Simulation summary

Task: estimate the r²SCAN result for the (121) facet of Pd₄GaSi (space group Pmc2₁, no. 26).
Answer: surface formation energy 1.52 J/m²

Task: estimate the r²SCAN+rVV10 result for Bi₂O₂(SO₃) (space group Aem2, no. 39).
Answer: E_f -1.40 eV/atom